DFT results

MnSiZn in I4/mmm | PET-OMat-S (machine-learned potential) (remark: doubtful: the cell is unstable against strain in DFT) | elastic constant C11: 169.7 GPa | elastic constant C12: 136.5 GPa | elastic constant C13: 58.80 GPa | elastic constant C33: 149.5 GPa | elastic constant C44: -98.62 GPa
Co₄FeSc₅ in P4/mmm | PBEsol (remark: without LO-TO splitting) | maximum zone-center phonon frequency (no LO-TO splitting): 323 1/cm
AlBr₃Cs₂F₃Na in Fmm2 | PBEsol | atomic volume: 26.4 A^3/atom
Hg4CdSe2Te3 in Imm2, +1% biaxial strain in the (010) plane, other dimensions held | HSE06 | energy relative to the unstrained structure: 1.995 meV per atom | average in-plane stress (tensile positive): 0.931 GPa
Au₃Ta in P-6m2 | HSE12s | calculated energy gap: 0.00 eV
Bi₂KMg₄Sb in P4/mmm, uniaxial strain ∥ [001]: +0.8% | r2SCAN | atomic volume: 31.6 A^3/atom
Ag₃Mg₂Nb in P4/mmm | r2SCAN | density of electronic states g(E) within roughly 0.2 eV on either side of the Fermi level: 0.466 states/eV per atom | direction-averaged Drude plasma frequency: 6.063 eV | in-plane Drude plasma frequency: 6.723 eV | Drude plasma energy ħω_p along the c axis: 4.459 eV | direction-averaged ρλ: 10.75 10⁻¹⁶ Ω m² | ρ0λ within the basal plane: 8.959 10⁻¹⁶ Ω m²
BaSO4 in Cmcm | PBEsol | E_form: -2.33 eV atom⁻¹; vs experiment: BaSO4 (Pnma): formation enthalpy -1464.4 kJ/mol (298 K)
Mn4Fe2GeSi in P-4m2, at 4 GPa | r2SCAN (remark: doubtful) | density of electronic states g(E) within roughly 0.2 eV on either side of the Fermi level: 0.379 states/eV per atom | spin polarisation near the Fermi level: 95.79 % | maximum local spin moment: 3.147 Bohr magnetons
Hf₂RuW in P4/mmm | SevenNet-l3i5 (machine-learned potential) | E_form: -0.37 eV atom⁻¹
InPdSb in P4/nmm | HSE06 | density of electronic states g(E) within roughly 0.2 eV on either side of the Fermi level: 0.328 states/eV per atom
NaGaSTe in Cc | DD-r2SCANH | calculated energy gap: 3.57 eV